{"compound": "CoCp2 adsorbed on θ-TaN(0001), with a full layer of NH in the places of the next N", "system": "coverage 1.12 per nm², intact", "method": "rev-vdW-DF2", "remark": "not checked against measurements; an idealized termination", "adsorption energy (negative if bound) [eV]": -0.51}
{"compound": "BAs (F-43m) at 6.25% Te occupancy of the As site (2.3×10²¹ Te atoms per cm³)", "system": "periodic array of neutral dopants, at the undoped r2SCAN lattice, no spin-orbit coupling", "method": "DFT-r2SCAN", "remark": "the same calculation in HSE06 missed its lab check", "optical effective mass (undoped host with as many electrons in rigid bands) [m_e]": 0.404, "unscreened plasma energy (undoped host with as many electrons in rigid bands) [eV]": 2.79}
{"compound": "F-43m BP containing 6.7×10²⁰ cm⁻³ of C_B defects (1.56% of B sites)", "system": "periodic array of neutral dopants, at the undoped r2SCAN lattice, no spin-orbit coupling", "method": "TASK on r2SCAN geometries", "remark": "the same calculation in HSE06 missed its lab check", "computed change in the band gap (undoped host with as many electrons in jellium) [eV]": -0.010, "optical effective mass (undoped host with as many electrons in jellium) [m_e]": 0.352, "unscreened plasma energy (undoped host with as many electrons in jellium) [eV]": 1.62}
{"compound": "one Cl₂ molecule on suspended single-layer hexagonal BN containing an 16-atom vacancy of four rings fused as in pyrene, with 10 edge atoms each passivated by a single H", "system": "the relaxed defect's two sides differ, and one is called the upper, in its physisorption well on the way in from above", "method": "HSE06-D3(BJ) on r2SCAN+rVV10 geometries", "remark": "the molecule can also react with the sheet", "computed gap between the filled and empty levels at Γ (in a periodic sheet of 122 atoms) [eV]": 2.71}
{"compound": "gallium zinc oxide (amorphous, 2 Ga per 1 Zn)", "system": "H on metal at an O vacancy holding one H (charge -1; with two electrons trapped on metals)", "method": "LAK on r2SCAN geometries", "remark": "such values missed their lab check, which had only other elements; a learned potential made the glass; some sites may ionize in a larger cell; some sites include a lasting rearrangement of the glass", "size of the quadrupole coupling C_Q of ²H (mean over the 11 sites where it's bonded to 1 Ga and 1 Zn) [MHz]": 0.076}
{"compound": "hydrogenated a-SiC containing 42 atom % H (Si₄₀C₄₄H₆₀ supercell)", "system": "reaction Si-CH3 + H2S → Si-SH + CH4 of one molecule with one Si-CH3 bond, at one 1.89 Å bond picked for a low product, with the attacked Si bonded to 4 C, and the leaving C to 3 H and 1 Si at angles of 104°, 109° and 122° to the bond", "method": "r2SCAN+rVV10", "remark": "the glass is a bond-switching model; the highest of 2 saddles", "zero-point correction to the transition-state energy (relative to the free gas and the empty glass) [eV]": -0.02}
{"compound": "amorphous 3:2:1 indium-gallium-zinc oxide", "system": "O atom (bonded to 2 In and 1 Ga; 2.79 Å from the defect) at an O vacancy holding one H (charge +1; as H on metal; the missing O was bonded to 1 In and 2 Ga; nearest metals Ga at 1.7 Å, Ga at 2.1 Å, In at 2.5 Å, Ga at 3.0 Å and Zn at 3.6 Å)", "method": "LAK on r2SCAN geometries", "remark": "such values missed their lab check; a learned potential made the glass", "quadrupole coupling C_Q of ¹⁷O [MHz]": 5.25}
{"compound": "gallium zinc oxide (amorphous, 5 Ga per 1 Zn)", "system": "O atom (bonded to 2 Ga and 1 Zn; to 3 Ga and 1 Zn without the defect; 3.84 Å from the defect) at an O vacancy with one H 2.8 Å away (charge -1; as H on metal; the missing O was bonded to 3 Ga; the metals nearest to the vacant site are Ga at 1.5 Å, Ga at 1.6 Å, Ga at 2.3 Å, Ga at 2.9 Å and Ga at 3.1 Å)", "method": "DFT-r2SCAN", "remark": "not checked against measurements; a learned potential made the glass; metals trap two of the electrons; without the cell's charged background, about 0.2 eV higher per unit of positive charge; with the core hole its sign may differ", "initial-state O 1s binding-energy shift (relative to its element's mean in the defect-free film) [eV]": -0.14, "initial-state O 1s binding-energy shift (relative to the same atom without the defect) [eV]": -0.30}
{"compound": "an extra Nb atom in amorphous NbN", "system": "relaxed from the largest voids, mean over sites", "method": "DFT-r2SCAN", "remark": "a learned potential made the glass", "Bader charge of Nb (at rest) [e]": 1.39, "Bader volume of Nb (at rest) [Å³]": 12.7, "magnetic moment of Nb (at rest) [μB]": 0, "distance from Nb to its nearest atom (at rest) [Å]": 2.10}
{"compound": "HZO", "space_group": "No. 7", "system": "complex formed by a Ta-on-Hf substitution and an interstitial H atom, net spin 0 μB at charge 0 and 1 μB at charge -1, in a metastable form at charge -1", "method": "DFT-HSE06", "remark": "the host also self-traps holes; such energies were too low in their lab check", "vertical emission energy if radiative (hole capture at charge -1) [eV]": 3.93}
{"compound": "bromellite (beryllia)", "system": "interstitial As atom, charge +3", "method": "DFT-PBEsol", "distance from As to O (the nearest O) [Å]": 1.80, "stretching force constant between As and O (the nearest O) [eV/Å²]": 18.6, "distance from As to O (the 2nd to 3rd nearest O) [Å]": 1.85, "stretching force constant between As and O (the 2nd to 3rd nearest O) [eV/Å²]": 12.1, "distance from As to O (the 4th nearest O) [Å]": 1.91, "stretching force constant between As and O (the 4th nearest O) [eV/Å²]": 6.2}
{"compound": "amorphous 2:2:1 indium-gallium-zinc oxide", "system": "In atom (bonded to 5 O; to 6 O without the defect; 3.27 Å from the defect) at interstitial H (charge +1; as a hydroxyl; nearest metals In at 2.7 Å, Zn at 2.9 Å, In at 3.0 Å, Zn at 3.0 Å and In at 3.0 Å)", "method": "DFT-r2SCAN", "remark": "such values missed their lab check, which had only other elements; a learned potential made the glass; includes a lasting rearrangement of the glass", "quadrupole coupling C_Q of ¹¹⁵In [MHz]": 121, "field-gradient asymmetry η": 0.32}
{"compound": "wurtzite AlN", "space_group": "P63mc", "system": "Ca on Al's site next to Ca on Al's site, charge -1, spin 1/2, about Cs symmetry, nucleus: N with 4 Al at 1.88 to 1.91 Å, 2.89 Å from the atom with the most spin, mean of 2 alike", "method": "r2SCAN on HSE06 geometries", "remark": "in a test radical the isotropic part was over 25% off the all-electron value", "isotropic ¹⁴N hyperfine coupling a [MHz]": 1.30, "axial ¹⁴N hyperfine coupling b (A∥ = a + 2b) [MHz]": 1.18}
{"compound": "S on Si's site near the interface of pseudomorphic Si0.75Ge0.25 on Si(001)", "system": "3.3 Å into the Si0.75Ge0.25 from interface 1", "method": "TASK", "remark": "one site in one model; shallow levels aren't counted", "stable charge with the Fermi level at the VBM of Si0.75Ge0.25 [e]": 2, "stable charge with the Fermi level at the CBM of Si0.75Ge0.25 [e]": 0.00}
{"compound": "indium zinc oxide (amorphous, 1 In per 3 Zn)", "system": "Zn atom (bonded to 4 O; 3.83 Å from the defect) at interstitial H (charge +1; as a hydroxyl; nearest metals Zn at 2.4 Å, Zn at 2.4 Å, Zn at 2.6 Å, Zn at 2.6 Å and In at 2.6 Å)", "method": "LAK on r2SCAN geometries", "remark": "such values missed their lab check; a learned potential made the glass", "quadrupole coupling C_Q of ⁶⁷Zn [MHz]": 16.2}
{"compound": "Pca2₁ Hf₀.₅Zr₀.₅O₂ with 6.25% Al on cation sites and 3.12% H on anion sites", "system": "stress-free, one quasi-random Hf15Zr15Al2O62H2 cell", "method": "DFT (LDA)", "mean static permittivity (at fixed strain)": 23.3, "static permittivity along the long axis a (at fixed strain)": 19.7, "static permittivity along b (at fixed strain)": 24.8, "static permittivity along the polar axis c (at fixed strain)": 25.5}